Computed values

HfSeTe (#156) by rVV10 → density of states within about 0.2 eV of the Fermi level 0.183 states/eV per atom, mean Fermi velocity 3.243 10⁵ m/s
Y4ZrAl5 (#123) by r2SCAN+rVV10 → density of states within about 0.2 eV of the Fermi level 0.531 states/eV per atom
ordered Ge0.5Sn0.5S1.5Te0.5 (#156), -1.5% biaxial strain in the (0001) plane by TM → density of states within about 0.2 eV of the Fermi level 0.334 states/eV per atom
CoMg (#221) by LAK → density of states within about 0.2 eV of the Fermi level 0.485 states/eV per atom, mean Fermi velocity 7.332 10⁵ m/s, spin polarisation near the Fermi level -33.81 %, largest spin moment on one atom 1.867 μB
TaV2N (#12) by r2SCAN → density of states within about 0.2 eV of the Fermi level 0.505 states/eV per atom, mean Fermi velocity 3.463 10⁵ m/s
TaTiRu6 (P4/mmm) by BEEF-vdW → density of states within about 0.2 eV of the Fermi level 1.260 states/eV per atom
V5Fe (#65) by HSE06 → density of states within about 0.2 eV of the Fermi level 0.733 states/eV per atom
BP (#194) by LDA → density of states within about 0.2 eV of the Fermi level 0.249 states/eV per atom, mean Fermi velocity 10.45 10⁵ m/s, energy relative to the zinc blende structure 1157 meV/atom
TiVGe (#129) by LDA → density of states within about 0.2 eV of the Fermi level 0.561 states/eV per atom
TiTa (#11) by MS1 → density of states within about 0.2 eV of the Fermi level 1.366 states/eV per atom, mean Fermi velocity 2.780 10⁵ m/s
SrAg5Zn (#119) by SCAN → density of states within about 0.2 eV of the Fermi level 0.376 states/eV per atom
CaPd2Sn (#166), +3% uniaxial strain along [1-100] by r2SCAN → density of states within about 0.2 eV of the Fermi level 0.475 states/eV per atom, mean Fermi velocity 7.400 10⁵ m/s, energy relative to the unstrained cell 5.987 meV/atom, uniaxial stress, positive in tension 2.960 GPa